Calculated properties

compound; space group; method; result
hafnium(IV) selenite (Hf(SeO3)2); P21/c; r²SCAN; "effective hole mass 6° away from the [10−1] direction 1.3 m0; hole mass along the b-axis 3.8 m0; effective hole mass 15° away from the [101] direction 13 m0"
C3H14FGe2InN2O7; P-1; r2SCAN+rVV10; "hole band mass in a direction inclined at 11° to [100] 14 m0; hole effective mass at 7 degrees from the crystallographic c direction 16 m0"
CdI2-type GeI2; P-3m1; r2SCAN+rVV10; "hole effective mass in the ab plane 1.0 m0; effective hole mass along the crystallographic c axis 1.2 m0"
Nb2FeBa3O9; C2/m; r2SCAN+U; "hole band mass in a direction inclined at 4° to [100] 3.3 m0; hole mass along the b-axis 10 m0; hole effective mass at 4° from the normal to the ab plane 49 m0"
K2CeTa5O15; P4/mbm; r2SCAN+U; effective hole mass along the crystallographic c axis 16 m0
NbPbRbO4; P21/m; r²SCAN; "hole band mass in a direction inclined at 7° to [100] 1.6 m0; hole effective mass at 7° from the normal to the ab plane 8.8 m0; hole mass along the b-axis 8.8 m0"
C6H8Be2F6N4; C2/c; r2SCAN+rVV10; hole mass along the b-axis 0.97 m0
Ru2PbO6; P-31m; r²SCAN; "hole effective mass in the ab plane 0.79 m0; effective hole mass along the crystallographic c axis 0.63 m0"